We ran r2SCAN on r2SCAN+rVV10 geometries on intact adsorbed InCl3 on amorphous HfO2 with 6.7 OH per nm² (coverage 0.84 per nm²) (remark: one small patch, and a learned potential made the glass) and found that its ΔE_vac relative to the adsorbate-free surface is 0.93 eV.

We ran r2SCAN on r2SCAN+rVV10 geometries on intact adsorbed CoCp(CO)2 on adsorbate-free β-Si3N4(0001) (areal coverage of 0.67 per square nanometer) (remark: the surface is metastable, as it has a lower form) and found that its ΔE_vac relative to the adsorbate-free surface is -0.60 eV.

We ran r2SCAN on r2SCAN+rVV10 geometries on reacted InMe3 (split into C2H6In (on O) and CH3 (on Ge)) on Ge(100)(2×1) with 0.5 ML OH and 0.5 ML H paired on each dimer, with OH confined to one side of the row (areal coverage of 0.78 per square nanometer) (remark: other products may be lower) and found that its ΔE_vac relative to the adsorbate-free surface is -0.58 eV.

When the adsorbed product of the step O-HfCl3* + Me2NNH2 → O-HfCl2(NHNMe2)* + HCl (earlier: HfCl4 binds at O-H and loses Cl as HCl) on hydroxylated α-cristobalite SiO2(101) (single silanols, 4.9 OH/nm²) (areal coverage of 0.61 per square nanometer) is calculated with r2SCAN on r2SCAN+rVV10 geometries (remark: the product may have lower forms), the ΔE_vac relative to the adsorbate-free surface is -0.30 eV.

We ran r2SCAN on r2SCAN+rVV10 geometries on reacted acetic acid (split into C2H3O2 (on Al) and H (on O)) on bare amorphous Al2O3 (coverage 0.90 per nm²) (remark: one small patch, and a learned potential made the glass; other products may be lower) and found that its ΔE_vac relative to the adsorbate-free surface is -0.42 eV.

When reacted Mo(NtBu)2(NMe2)2 (turned into C12H31MoN4 (with H from the slab, on O)) on Si(100)(2×1) with 0.5 ML OH and 0.5 ML H paired on each dimer, with OH confined to one side of the row (areal coverage of 0.42 per square nanometer) is calculated with r2SCAN on r2SCAN+rVV10 geometries (remark: the surface is metastable, as it has a lower form; other products may be lower), the ΔE_vac relative to the adsorbate-free surface is -0.44 eV.

We ran r2SCAN on r2SCAN+rVV10 geometries on reacted NEt3 (turned into C6H16N (with H from the slab, with no bond to the surface)) on hydroxylated anatase TiO2(001), with 4.7 terminal OH per nm² (coverage 0.78 per nm²) (remark: the real surface's full reconstruction is left out; other products may be lower) and found that its ΔE_vac relative to the adsorbate-free surface is -1.58 eV.

We ran r2SCAN on r2SCAN+rVV10 geometries on intact adsorbed H2O2 on bare GaAs(110) surface (areal coverage of 0.74 per square nanometer) (remark: at best metastable, as a reacted form is lower) and found that its ΔE_vac relative to the adsorbate-free surface is 0.11 eV.